DFT results

Q: What does the Wannier-Mott model (on r2SCAN's masses and permittivity) give for wurtzite MgTe (P63mc) (remark: by the Wannier-Mott model)?
A: The computed excitonic binding energy entering the optical bandgap is 0.08 eV.